{"compound": "beryllium metaphosphate", "space_group": "P43212, tetragonal", "method": "DD-r²SCANH", "calculated band gap [eV]": 10.6}
{"compound": "GaSeI", "space_group": "Pca21", "method": "HSE06", "calculated band gap [eV]": 3.0}
{"compound": "Ba3Mn2O8", "space_group": "R-3m", "method": "r2SCAN", "calculated band gap [eV]": 1.9}
{"compound": "NaCa2IO6", "space_group": "P21/c", "method": "HSE06", "calculated band gap [eV]": 4.9}